DFT results

Formula & Space group & Case & Method & Result \\
\hline
AuNb & No. 123 & +1% (001) biaxial strain & PET-OMat-S (machine-learned potential) & volume 18 Å³/atom \\
YLu2Hg3 & P4/mmm & - & LDA & calculated band gap 0.0 eV \\
Co$_8$InGeAl$_6$ & No. 69 & - & MACE-MPA-0 (machine-learned potential) & bulk modulus 180 GPa \\
V2Ta3Si4 & P21/c & - & r2SCAN+SOC & formation energy -0.6 eV/atom \\